Calculated properties

formula, symmetry, system, functional, remark, result
TiTaC2, P-3m1, "(10-10) surface plane, slab thickness = 8.9 Å", MS-PBEl, -, density of states within about 0.2 eV of the Fermi energy 0.285 states/eV per atom
TiNbNi2Zn2, P-3m1, -, HSE06 hybrid DFT, -, density of states within about 0.2 eV of the Fermi energy 0.342 states/eV per atom
Nb3B4, Immm, "(010) surface plane, slab thickness = 6.6 Å", HSE06 hybrid DFT, -, density of states within about 0.2 eV of the Fermi energy 0.460 states/eV per atom
Ti3Nb2Al2, R-3m, "(0001) surface plane, slab thickness = 6.7 Å", DFT (PBEsol), -, density of states within about 0.2 eV of the Fermi energy 1.546 states/eV per atom
rock-salt InSe, Fm-3m, "(001) surface, 11.6 Å film", DFT-LDA, -, density of states within about 0.2 eV of the Fermi energy 0.419 states/eV per atom
Sc6PtCu5, Cmmm, "(010) surface plane, slab thickness = 13.6 Å", rMS-RPBEl, -, density of states within about 0.2 eV of the Fermi energy 0.768 states/eV per atom
Ag4CuIn, P3m1, "(11-20) surface plane, slab thickness = 4.4 Å", DFT (PBEsol), doubtful, density of states within about 0.2 eV of the Fermi energy 0.349 states/eV per atom
HfTaSe2Te2, P2/m, "two-dimensional (2D) nanosheet, 1 layer thick", r²SCAN+rVV10+SOC, -, density of states within about 0.2 eV of the Fermi energy 0.453 states/eV per atom
YZr3, P63/mmc, "(0001) surface plane, slab thickness = 7.8 Å", mBEEF, -, density of states within about 0.2 eV of the Fermi energy 1.621 states/eV per atom
Co4NiCu, P3m1, "(11-20) surface, 3.7 Å film", HSE06 hybrid DFT, "doubtful: the run may have ended in a false, metastable or unconverged electronic or spin state", density of states within about 0.2 eV of the Fermi energy 0.163 states/eV per atom; electron spin polarization in an energy window around E_F -11.58 %; largest local spin magnetic moment μ_spin 2.253 μB
NiNb2S4Se2, C2/m, -, rVV10, -, density of states within about 0.2 eV of the Fermi energy 0.206 states/eV per atom; G_VRH 21.37 GPa; Young's modulus E in the Hill approximation 55.07 GPa; Voigt-Reuss-Hill Poisson ratio ν_VRH 0.289
Zr2AgIn, P4/mmm, -, vdW-DF-C09, -, density of states within about 0.2 eV of the Fermi energy 0.798 states/eV per atom; mean carrier speed at the Fermi energy 3.817 10⁵ m/s
PdNi5, P-3m1, "(11-20) surface plane, slab thickness = 7.6 Å", HSE06 hybrid DFT, -, density of states within about 0.2 eV of the Fermi energy 0.234 states/eV per atom; electron spin polarization in an energy window around E_F 11.55 %; largest local spin magnetic moment μ_spin 1.181 μB
RbMnVBr6, P312, "(11-20) surface plane, slab thickness = 13.3 Å", GAM, -, density of states within about 0.2 eV of the Fermi energy 0.574 states/eV per atom; electron spin polarization in an energy window around E_F 100 %; largest local spin magnetic moment μ_spin 4.521 μB
CaV2Ga4, I4/mmm, "(101) surface plane, slab thickness = 4.0 Å", r2SCAN meta-GGA, -, density of states within about 0.2 eV of the Fermi energy 0.878 states/eV per atom
Pd2Au2Ag3, C2/m, "(110) surface plane, slab thickness = 11.0 Å", r²SCAN+SOC, -, density of states within about 0.2 eV of the Fermi energy 0.308 states/eV per atom